DFT results

formula	space group	case	functional	remark	result
BaPdO3	P63/mmc, #194	-	DFT-PBEsol	-	min. optical phonon freq. at Γ (imag. as negative) -60.33 cm⁻¹
AlInGaBAs4	Pm, #6	-	DFT-PBEsol	-	enthalpy of formation -0.1 eV atom⁻¹
ZnAl4As4S	R3m, #160	-	r²SCAN+rVV10	-	enthalpy of formation -0.7 eV atom⁻¹
Pb3GeSn2	P3m1, #156	-	DFT (LDA)	without LO-TO splitting	highest optical phonon frequency at Γ 201 cm⁻¹
stannite ZnAg2SnTe4	-	-	MACE-MPA-0 (machine-learned potential)	-	enthalpy of formation -0.2 eV atom⁻¹
L12 CrNi3	Pm-3m, #221	-2% [001] uniaxial strain	DFT-PBEsol	without LO-TO splitting	highest optical phonon frequency at Γ 295 cm⁻¹
CuInSnTe3Se	P1, #1	-	DFT-HSE06	-	min. optical phonon freq. at Γ (imag. as negative) 52.25 cm⁻¹
CaYC4	Cmmm	+3% uniaxial strain along [001]	optB88-vdW	-	V/N 15 Å³/atom
Li2SiSe3	Imm2	-	DFT-HSE06	-	V/N 23 Å³/atom
La3FeRu2Co6	C2/m, #12	-	HSE12	-	V/N 20 Å³/atom
BaAgAuF6	C2, #5	-	DFT-PBEsol	-	bulk modulus 37 GPa
Sr4Zn	I4/mmm, #139	-	DFT-HSE06	-	N(E) within ~0.2 eV of E_F 1.000 states/eV per atom; Hill-averaged shear modulus G_H 9.98 GPa; Young's modulus (Voigt–Reuss–Hill average) 24.40 GPa; second-order elastic constant C11 34.72 GPa; second-order elastic constant C12 0.28 GPa; second-order elastic constant C13 8.77 GPa